Computed values

ScSbSe3 [#160]; vdW-DF3-opt2; atomic volume: 25.2 A^3/atom
AgNi7Ta16O48 [#2]; r²SCAN+U; atomic volume: 11.4 A^3/atom
Bi3InO7 [#20]; r²SCAN; atomic volume: 14.5 A^3/atom
Ni16TiSi15O48 [#1]; r²SCAN+U; atomic volume: 10.8 A^3/atom